Simulation summary

We ran DFT (r2SCAN) on Ta5Ru3 in P4/mmm and found that its formation energy from the elements is -0.31 eV/atom. When BaCaZn2Ge2 in P-3m1, #164 is calculated with BEEF-vdW, the formation energy from the elements is -0.52 eV/atom. When Sc4Y3N7 in R3m, #160 is calculated with r²SCAN+SOC (remark: doubtful: it includes the strain energy of another functional's geometry), the formation energy from the elements is -2.04 eV/atom. When WRu2Ni in P4/mmm is calculated with PET-OMat-S (machine-learned potential), the formation energy from the elements is -0.03 eV/atom. We ran DFT (PBEsol) on LaNi2In2B in P4/mmm, #123 and found that its formation energy from the elements is -0.29 eV/atom. We ran hybrid DFT (HSE06) on La3YS6 in P3m1, #156 and found that its formation energy from the elements is -2.34 eV/atom. When ZnHfN2 in R-3m, #166 is calculated with RPA@r²SCAN, the formation energy from the elements is -1.04 eV/atom. We ran RPA@r²SCAN on Ba2Te2SeS3 in Fmm2, #42 and found that its formation energy from the elements is -1.23 eV/atom.